Calculations on a Ga2AsP (100) [zincblende (110)]/InGaP2 (112) [zincblende (110)] junction, coincidence cell 3 with r2SCAN+rVV10 yield a work of separation of 1.94 J/m², a shortest distance across of 2.35 Å and an interface dipole of 0.07 eV.